compound; symmetry; system; method; remark; activation barrier Ea for dissociative adsorption of H2S(g) calculated with the r2SCAN functional [eV]
PrPdHg5; P4/mmm; (112) surface; r2SCAN meta-GGA; on (112), with the saddle 0.16 eV below the gas; 0.00
SrNi3B (0001); #191; -; the study of a molecule's splitting in DFT (r2SCAN, on a path from the gas that only a learned potential relaxed); on (0001); 0.00
Co4Pt (121); #87; -; r2SCAN meta-GGA; on (121), with the saddle 0.33 eV below the gas; 0.00
BaPd2Zn3 (11-21); #191; -; r2SCAN meta-GGA; on (11−21), with the saddle 0.47 eV below the gas; 0.00
LaNi3Rh2 (110); #65; -; the study of a molecule's splitting in DFT (r2SCAN, on a path from the gas that only a learned potential relaxed); on the LaRh side of (110); 0.00
NaPd3B; Pm-3m; (100) surface; r2SCAN meta-GGA; on the NaPd side of (100), with the saddle 0.49 eV below the gas; 0.00
L12 YPd3; Pm-3m; (111) surface; the study of a molecule's splitting in DFT (r2SCAN, on a path from the gas that only a learned potential relaxed); on (111); 0.00
Pd5Ga3 (201); #55; -; r2SCAN meta-GGA; on (201), with the saddle 0.37 eV below the gas; 0.00